Calculated properties

Within PBEsol ΔSCF on r2SCAN+rVV10 geometries, a surface Co atom (bonded to 7 Si, and to C of the adsorbate; 0.3 Å below the adsorbate-free surface's top heavy atom) beside reacted W(CO)6 (split into C5O5W (on Co and Si) and CO (on Co)) on CoSi2(111) without adsorbates, its outer trilayer consisting of one Co plane between two Si planes (coverage 0.91 per nm²) (remark: its lab check passed, but had no case like this; other products may be lower) is found to have a Co 2p3/2 binding energy shift relative to the substrate peak of 0.50 eV.

A surface Co atom (bonded to H and 9 Co, and to Ge of the adsorbate; 0.1 Å above the adsorbate-free surface's top heavy atom; one of 3 alike) beside reacted GeH4 (split into GeH (on Co) and 3 × H (on Co)) on clean Co(0001) (coverage 1.19 per nm²) was studied in PBEsol ΔSCF on r2SCAN+rVV10 geometries (remark: its lab check passed, but had no case like this; other products may be lower; about the mean of a spin-split line), where its Co 2p3/2 binding energy shift relative to the substrate peak equals -0.12 eV.